First-principles data

* oxygen incorporated interstitially at the coincidence phase boundary between (111)-oriented NiSi2 and (111)-oriented cubic (3C) SiC with each terminated by Si, one impurity atom per 1.13 nm², near-coincidence match of 9:13 surface cells, in-plane rotation 13.9°, misfit accommodated by straining SiC 2.9% and 2.9%: DFT-r2SCAN (remark: not checked against measurements; an idealized interface, with no sites tried inside the SiC; the conductor would break within itself first) free surface segregation energy, bulk NiSi2 interstitial site → NiSi2 fracture surface (negative when surface-bound) -1.42 eV
* interstitial H at the metastable form of the coincidence interface of Si-terminated NiSi2(111) with N-terminated TiN(111), one impurity atom per 0.88 nm², near-coincidence match of 7:12 surface cells, in-plane rotation 10.9°, misfit accommodated by straining TiN -2.8% and -2.8%: DFT-r2SCAN (remark: not checked against measurements; an idealized interface, with no sites tried inside the TiN; the clean interface may be only metastable; the conductor would break within itself first; the fracture surfaces are metastable) interstitial-solute segregation energy to the TiN fracture surface from bulk NiSi2 (negative for favorable segregation) -3.21 eV
* interstitial H at the metastable form of the coincidence interface of Si-terminated NiSi2(111) with O-terminated α-quartz SiO2(0001), one impurity atom per 0.88 nm², near-coincidence match of 7:4 surface cells, in-plane rotation 19.1°, misfit accommodated by straining SiO2 2.4% and 2.4%: DFT-r2SCAN (remark: not checked against measurements; an idealized interface, with no sites tried inside the SiO2; the partner has distorted; the clean interface may be only metastable; the fracture surfaces are metastable; the conductor would break within itself first; the bare oxygen-rich face may have a lower form) free surface segregation energy, bulk NiSi2 interstitial site → NiSi2 fracture surface (negative when surface-bound) -2.28 eV